compound; case; functional; remark; length of the shortest nitrogen–carbon bond [Å]; length of the longest nitrogen–carbon bond [Å]; N–Ta bond length [Å]; length of the hydrogen bond accepted from oxygen, measured between H and the acceptor [Å]; height above the topmost non-hydrogen atom of the adsorbate-free surface [Å]
α-cristobalite SiO2(101) surface with 4.9 single silanol groups per nm²; "N atom (in C8H24N4Ta; bonded to 2 C and Ta; accepting an H bond from O; one of 4 alike) of the adsorbed product of the step O-H* + Ta(NMe2)5 → O-Ta(NMe2)4* + HNMe2, at a coverage of 0.61/nm²"; r²SCAN+rVV10; the product may have lower forms; 1.46; 1.47; 2.07; 1.72; 1.9